clean GaN(10-10), surface Ga atom (bonded to 3 N, and to Cl of the adsorbate; level with the adsorbate-free surface's top heavy atom) beside reacted AlCl3 (split into AlCl2 (on Ga and N) and Cl (on Ga)), coverage 1.01 per nm²
functional: r2SCAN ΔSCF on r2SCAN+rVV10 geometries
remark: its lab check passed, but had no case like this; its calibration, in a metal, may not carry over; other products may be lower
Ga 2p3/2 binding energy (referenced to the vacuum level of the adsorbate-free surface, calibrated to one measured line): 1122.14 eV